[DD-PBE0] chlorine incorporated in place of oxygen in a low-density amorphous InGaZnO4 network (mass density 5.24 g/cm³), O position with first-shell Ga at 1.82, 1.89 Å and Zn at 2.03 Å in the undefected host, EF at the CB minimum, (1/2)Cl2 and (1/2)O2 as energy references (remark: a learned potential made the glass; not checked against measurements; one site in one model): formation energy (charge +1) = 1.76 eV, formation energy (charge -1) = 1.37 eV
[optB88-vdW//rev-vdW-DF2] CNC(CH3)(O)NC adsorbed on Ni(111) (remark: the same calculation in rev-vdW-DF2 missed its lab check): formation energy (against CH4(g), NH3(g), H2O(g) and H2(g)) = 6.15 eV
[r2SCAN+rVV10] (100) HfF4, reaction Hf(NMe2)* + 3 F* → Hf vacancy + HfF3(NMe2)(g) at a top Hf atom (originally bonded to 6 F), A = 1.52 nm² per surface cell (remark: not checked against measurements): desorption energy of the etch product = 4.06 eV
[HSE06] wurtzite Al0.75Sc0.25N co-doped with Mg (8.33% of cation sites) and Ti (8.33% of cation sites), fully relaxed, single Al28Sc12Ti4Mg4N48 SQS (remark: not checked against measurements): lattice constant a = 3.270 Å, lattice constant c = 4.979 Å
[LC-ωPBE-D3(BJ)/SMD//B3LYP-D4] the aqueous cleavage of the Si-O bond of Si(OH)2-O in the ring Si(OH)2O(Si(OH)2O) (a cluster model of strained SiO2) by HF, 3 further explicit waters, etchant at 1 mol/L, associative path (remark: this method missed its lab check): Gibbs energy barrier at 25 °C (largest rise from the reactants or any minimum reached first) = 28.2 kJ/mol, log10 of the Eyring rate per bond in s⁻¹ (25 °C, 1 mol/L of etchant) = 7.8
[RPBE] Ti adatom on the Si-terminated TiSi(110) surface (FeB structure), surface atoms displaced to the lowest-energy structure found in the as-cut cell (remark: the same calculation in r2SCAN missed its lab check on pure metals' adatoms; its lowest form is Ti on Si's site plus Si adatom; uses lower magnetic states in which it wasn't relaxed; this form of the face wouldn't be stable in equilibrium): migration barrier (along [001]) = 1.24 eV, activation energy of diffusion, formation plus migration (along [001], stoichiometric crystal at 300 °C) = 2.23 eV, migration barrier counted from the lowest metastable state on its path (along [001]) = 0.95 eV
[HSE06] zircon (ZrSiO4), H interstitial (H_{i}), most stable geometry for each charge state (remark: not checked against measurements): transition level above valence band (+1/-1) = 4.75 eV, pressure coefficient of the transition level's height above the valence band (+1/-1) = 3 meV/GPa, pressure coefficient of the transition level's depth below the conduction band (+1/-1) = 24 meV/GPa
[r2SCAN+rVV10] single Ag atom on freestanding GaS monolayer with one S vacancy in the top S layer (remark: not checked against measurements): barrier to pass through the sheet from where it lands (from above) = 2.27 eV, barrier to pass through the sheet from where it lands (from below) = 1.20 eV
[rev-vdW-DF2] c-CH(O)CHCHCHCH/Rh(111): shortest bond from adsorbate O to surface Rh = 1.98 Å, shortest bond from adsorbate C to surface Rh = 2.10 Å, O-C bond length within the adsorbate = 1.40 Å, longest C-C bond length within the adsorbate = 1.55 Å
[r2SCAN+rVV10] Co(CO)3(NO) on the bare (010) surface of orthorhombic NiSi (Pnma, b the shortest lattice parameter), molecularly adsorbed at 0.89 per nm² (remark: partly dissociated, with a bond stretched by over 18%; the thin slab distorts; the surface is metastable, as it has a lower form; a bond of the surface opens): shortest bond from adsorbate Co to surface Ni = 2.63 Å, shortest bond from adsorbate Co to surface Si = 2.44 Å, shortest bond from adsorbate N to surface Ni = 2.02 Å, shortest bond from adsorbate C to surface Ni = 2.00 Å, shortest bond from adsorbate N to surface Si = 1.83 Å, shortest bond from adsorbate O to surface Si = 1.71 Å
[rev-vdW-DF2] cyclo[CCHCCHCH] adsorbed on N-terminated ε-TaN(10-11): shortest bond from adsorbate C to surface Ta = 2.06 Å, longest C-C bond length within the adsorbate = 1.54 Å, longest C-H bond length within the adsorbate = 1.10 Å
[rev-vdW-DF2//r2SCAN+rVV10] a-HfO2 (6.7 OH/nm²), reaction [C4H9S]* + Hf(MeCp)2Me2 → Me* + [C4H9S]Hf(MeCp)2Me (Hf(MeCp)2Me2 = dimethylbis(methylcyclopentadienyl)hafnium) at a full inhibitor layer of butanethiol (bound by BuSH + OH* → C4H9S* + H2O; 3.3 per nm²), slab cell with a surface area of 1.19 nm² (remark: not checked against measurements; an unconfirmed saddle; one patch of a glass that a learned potential made): transition-state energy (relative to the separated reactants) = 0.77 eV, activation barrier (from the adsorbed state) = 1.50 eV
[PBEsol] the hcp Ru(0001) / about 7 Å of melt-quenched TiO / hcp Ru(0001) junction, the lowest in energy of 3 small samples, listed from the bottom up, close-packed rows parallel (remark: the same calculation in r2SCAN missed its lab check; a learned potential made the glass): rigid work of separation (at the weakest rigid cut) = 4.34 J/m², relaxed work of separation (at the weakest rigid cut) = 2.33 J/m², rigid work of separation (between the lower Ru and the TiO) = 5.79 J/m², rigid work of separation (between the TiO and the upper Ru) = 5.89 J/m²
[r2SCAN] diamond cubic Si [Fd-3m], Sn on Si's site next to Zn on Si's site, charge 0 (remark: such values missed their lab check; one k-point can split like atoms by about 0.3 eV; the frozen core may make Si's shifts 10 to 20% too large): initial-state Si 2p binding-energy shift from the perfect crystal (one atom 4.7 Å from the defect's centre) = -0.08 eV, initial-state Si 2p binding-energy shift from the perfect crystal (mean over 2 atoms 5.0 Å from the defect's centre) = 0.18 eV, initial-state Si 2p binding-energy shift from the perfect crystal (one atom 5.1 Å from the defect's centre) = 0.12 eV
[r2SCAN + Landauer transport] interstitial-site C at the 22° asymmetric boundary joining (10 -9 -1 7) and (5 -11 6 7) grain surfaces in Ru (hcp), stability rank 63 (of 101 sites, from the most stable down) by ML interatomic potential, 0.84 solute atoms per nm² of area (remark: this method missed its lab check on pure metals' clean boundaries): specific resistance added to the clean boundary's = -0.001 fΩ m², specific resistance = 0.662 fΩ m², mean electron reflection probability (incident from the (10 -9 -1 7) grain) = 50.7 %, mean electron reflection probability (incident from the (5 -11 6 7) grain) = 51.8 %, Landauer conductance per area = 0.7747 ×10¹⁵ S/m²
[ωB97M-V//ωB97X-D3(BJ)] gas-phase reaction Ru(EtCp)(dmpd) + Si(NH2)4 → Ru(NHSi(NH2)3)(EtCp) + Hdmpd, second reactant: a molecular model of an amino group; surface modeled: silicon nitride; Hdmpd: 2,4-dimethyl-1,3-pentadiene, dmpd: 2,4-dimethylpentadienyl: Eckart tunneling factor at the highest transition state (100 °C) = 1, Eckart tunneling factor at the highest transition state (200 °C) = 1, Eckart tunneling factor at the highest transition state (300 °C) = 1, Eckart tunneling factor at the highest transition state (400 °C) = 1
[r2SCAN] GeSi3 [P-4m2, #115], W interstitial (W_{i}), atomically ordered alloy: distance from the W atom to its nearest neighbour, Si (charge 0) = 2.42 Å
[ωB97M-V/C-PCM//B3LYP-D4] aqueous cleavage of the Si-N bond of SiCl(OH)2-NHSiH3 (a cluster model of nitride with leftover Cl) by OH⁻, 3 additional explicit H₂O, etchant at 1 mol L⁻¹, associative reaction path (remark: this method missed its lab check; a lower path may exist; ωB97M-V's Si-N barriers are far below those from measured etch rates): Gibbs energy barrier at 25 °C (largest rise from the reactants or any minimum reached first) = 77.5 kJ/mol, log10 of the Eyring rate per bond in s⁻¹ (25 °C, 1 mol/L of etchant) = -0.8
[r2SCAN] non-crystalline In-Zn oxide of metal composition In:Zn = 1:2, H atom (of a hydroxyl; nearest O at 0.973 and 2.33 Å; its O has Zn at 1.98 Å (which has 4 O), Zn at 2.12 Å (4 O), In at 2.57 Å (6 O)) at interstitial H (charge -1; as a hydroxyl; nearest metals Zn at 2.5 Å, Zn at 2.5 Å, Zn at 2.7 Å, In at 2.9 Å and Zn at 3.1 Å) (remark: such values missed their lab check, which had only other elements; a learned potential made the glass; it may ionize in a larger cell; metals trap two of the electrons, and in HSE06 such forms are almost never as stable as charge +1; includes a lasting rearrangement of the glass): quadrupole coupling C_Q of ²H = 0.281 MHz, field-gradient asymmetry η = 0.03
[a mean-field microkinetic model on optB88-vdW//rev-vdW-DF2 (worse than guessing on published processes)] thermal ALD of Al3Ta on Al-terminated Al3Ta(110) from TaCp(CO)4, then Al(CH3CH(CH2)CH3)3, doses: 10 Pa for 2 s then 100 Pa for 10 s, with 5 s purges (remark: this model missed its lab check; the model has no sink for the precursor's carbon, so any that stays limits growth; saturation is unsure, as dense layers rebuild the surface; the cycles deposit an excess of the co-reactant's metal, with solid Al4C3 favoured; the co-reactant alone keeps depositing its own metal): net Al growth per cycle (300 °C) = 8000 atoms/nm², net Ta growth per cycle (300 °C) = 0.00 atoms/nm²
[ωB97M-V//ωB97X-D3(BJ)] gaseous InCl(NSi2H6), name: chloro(disilylamido)indium (remark: not checked against measurements): adiabatic ionization energy = 7.38 eV
[LAK + Landauer transport] bcc Mo Σ9 (114)[1-10] symmetrical tilt grain boundary containing O, at interstitial sites, 2.37 atoms nm⁻² of solute (remark: the same calculation in r2SCAN missed its lab check on pure metals' clean boundaries; may not be converged): specific resistance added to the clean boundary's = 0.101 fΩ m², specific resistance = 1.06 fΩ m², mean electron reflection probability = 55.6 %, Landauer conductance per area = 0.5259 ×10¹⁵ S/m²
[scalar-relativistic PBE0] Al–Ga pair (neutral atoms, isolated), lowest electronic state found, relative to the separated-atom limit (remark: not checked against measurements): interaction energy (1.1 Å apart) = 41.93 eV, interaction energy (1.2 Å apart) = 28.42 eV, interaction energy (1.3 Å apart) = 19.44 eV, interaction energy (1.4 Å apart) = 13.19 eV, interaction energy (1.5 Å apart) = 8.726 eV, interaction energy (1.6 Å apart) = 5.514 eV
[HSE06] V_O filled by one H in amorphous Ga-Zn-O, Ga:Zn = 1:5, mean over sites, EF = E_CBM, vs. ½O2 and ½H2 (remark: a learned potential made the glass; not checked against measurements): formation energy (charge +1) = 3.19 eV